{"formula": "InP", "sg": "P4_2/mnm, tetragonal", "xc": "a learned potential, on slabs that it relaxed and DFT didn't", "average surface energy of the equilibrium crystal shape from slabs relaxed with a machine-learned potential rather than DFT [J/m²]": 0.70, "area fraction of the dominant facet family in the Wulff shape (MLIP-relaxed slabs, no DFT relaxation) [%]": 43, "Wulff shape flatness (MLIP-relaxed slabs, no DFT relaxation)": 1, "equilibrium crystal shape (ECS) elongation from MLFF-relaxed slabs without DFT relaxation": 1.26, "sphericity of the equilibrium crystal shape from slabs relaxed with a machine-learning potential rather than DFT": 0.91}
{"formula": "Ge2MgNd2", "sg": "P4/mbm, tetragonal", "case": "face: (0 0 1)", "xc": "a learned potential, on slabs that it relaxed and DFT didn't", "average surface energy of the equilibrium crystal shape from slabs relaxed with a machine-learned potential rather than DFT [J/m²]": 1.32, "area fraction of the dominant facet family in the Wulff shape (MLIP-relaxed slabs, no DFT relaxation) [%]": 39, "Wulff shape flatness (MLIP-relaxed slabs, no DFT relaxation)": 1, "equilibrium crystal shape (ECS) elongation from MLFF-relaxed slabs without DFT relaxation": 1.11, "sphericity of the equilibrium crystal shape from slabs relaxed with a machine-learning potential rather than DFT": 0.96, "relative area of the {001} form in the equilibrium morphology (slabs optimised with a machine-learning force field, not by DFT) [%]": 1}
{"formula": "TeTi", "sg": "P-6m2, hexagonal", "case": "face: (0 0 1)", "xc": "a learned potential, on slabs that it relaxed and DFT didn't", "average surface energy of the equilibrium crystal shape from slabs relaxed with a machine-learned potential rather than DFT [J/m²]": 0.97, "area fraction of the dominant facet family in the Wulff shape (MLIP-relaxed slabs, no DFT relaxation) [%]": 52, "Wulff shape flatness (MLIP-relaxed slabs, no DFT relaxation)": 1, "equilibrium crystal shape (ECS) elongation from MLFF-relaxed slabs without DFT relaxation": 1.57, "sphericity of the equilibrium crystal shape from slabs relaxed with a machine-learning potential rather than DFT": 0.94, "relative area of the {001} form in the equilibrium morphology (slabs optimised with a machine-learning force field, not by DFT) [%]": 0.00}
{"formula": "Ta20Si13", "sg": "C2/c", "xc": "a learned potential, on slabs that it relaxed and DFT didn't", "average surface energy of the equilibrium crystal shape from slabs relaxed with a machine-learned potential rather than DFT [J/m²]": 2.58, "area fraction of the dominant facet family in the Wulff shape (MLIP-relaxed slabs, no DFT relaxation) [%]": 24, "Wulff shape flatness (MLIP-relaxed slabs, no DFT relaxation)": 1.32, "equilibrium crystal shape (ECS) elongation from MLFF-relaxed slabs without DFT relaxation": 1.01, "sphericity of the equilibrium crystal shape from slabs relaxed with a machine-learning potential rather than DFT": 0.95}